DFT results

crystal	space group	system	theory	result
cubic rhodium aluminide (RhAl)	Pm-3m	S<sub>i</sub>, ground-state configuration, S adjacent to 2 Al and 4 Rh	r²SCAN	d<sub>min</sub>(S-Al) 2.09 Å; d<sub>min</sub>(S-Rh) 2.18 Å; distance from S to the nearest ideal Al lattice site 1.57 Å
Ru2Al3	I4/mmm	S migration by the interstitial mechanism, at the highest saddle for diffusion in three dimensions, S next to 2 Al and 3 Ru	r²SCAN	d<sub>min</sub>(S-Al) 2.08 Å; d<sub>min</sub>(S-Ru) 2.08 Å; distance from S to the nearest ideal Al lattice site 1.52 Å; jump length λ of the sulfur atom 2.05 Å